Simulation summary

formula, space group, system, functional, Fermi contact hyperfine coupling a_iso of ¹⁷O [MHz], electron–nuclear dipolar coupling constant T for ¹⁷O (A∥ = A_iso + 2T) [MHz], ¹⁷O CQ [MHz], Voronoi atomic spin population ρ [electrons]
monoclinic ZrO2, -, "Y_Zr-Ta_Zr complex, charge +1, spin 1/2, about C1 symmetry, nucleus: O with 3 Zr at 2.07 to 2.18 Å, 2.68 Å from the atom with the most spin", DD-PBE0 on HSE06 geometries, -9.70, -11.7, 1.00, 0.069
α-Al2O3, "R-3c, #167", "Y_Al-C_Al complex, charge 0, spin 1/2, about C1 symmetry, nucleus: O with 1 C at 1.38 Å and 3 Al at 1.95 to 2.18 Å, 1.38 Å from the atom with the most spin", PBEsol on HSE06 geometries, -10.3, -13.1, -8.32, 0.071